Computed values

Crystal; Symmetry; Functional; Remark; Cell volume per atom [Å³ per atom]
RbTl2CO3F; P21/m; HSE06; -; 19.9
monoclinic ordered Sn0.5Si2.5P4; Pm, monoclinic; PBEsol; doubtful: the cells may differ in a second way, such as a distortion that only some of them made, so their differences needn't come from the stated change; 22.2
monoclinic ScZrN2; C2/m, monoclinic; PBEsol; -; 11.4
trigonal HfNbGaC; P-3m1, trigonal; optB88-vdW; -; 15.4